Simulation summary

1. monoclinic zirconia (P2₁/c), La substituting for Zr, charge 0, spin 1/2, about C1 symmetry, nucleus: Zr with 7 O at 2.01 to 2.34 Å, 2.12 Å from the atom with the most spin: PBEsol on HSE06 geometries (remark: a lower, rearranged state exists; the isotropic part is numerically unsure by about 3 MHz; the isotropic part lacks core polarization) isotropic ⁹¹Zr hyperfine coupling a 9.60 MHz
2. diamond cubic silicon, interstitial Zr, charge 0, spin 1, about C3v symmetry, nucleus: Zr with 10 Si at 2.48 to 2.83 Å, part of the defect and with the most spin: r2SCAN on HSE06 geometries (remark: hardly checked against measurements for such a metal; the ground state is unsure; not fully relaxed; much of the isotropic part may be the PAW potential's error; the isotropic part is numerically unsure by about 3 MHz; the orbital term is left out, and may be large; the isotropic part lacks core polarization; in a test radical the isotropic part was over 25% off the all-electron value) isotropic ⁹¹Zr hyperfine coupling a 4.01 MHz
3. monoclinic ordered Hf₀.₅Zr₀.₅O₂ (Pc), C substituting for O, polar orthorhombic phase, Hf and Zr in alternate (001) planes, charge +3, spin 1/2, on the O site with 2 Hf and 2 Zr at a mean 2.19 Å, about C1 symmetry, nucleus: Zr with 6 O at 2.06 to 2.19 Å and 1 C at 2.32 Å, 2.32 Å from the atom with the most spin: DD-PBE0 on HSE06 geometries (remark: the isotropic part is numerically unsure by about 3 MHz; the isotropic part lacks core polarization) isotropic ⁹¹Zr hyperfine coupling a -2.93 MHz
4. zircon (ZrSiO₄), Zr vacancy, charge -3, spin 1/2, about Cs symmetry, nucleus: Zr with 8 O at 2.10 to 2.31 Å, 4.22 Å from the atom with the most spin: r2SCAN on HSE06 geometries (remark: this charge is never the stable one; the state is in doubt; the isotropic part is numerically unsure by about 3 MHz; the isotropic part lacks core polarization; in a test radical the isotropic part was over 25% off the all-electron value) isotropic ⁹¹Zr hyperfine coupling a 0.81 MHz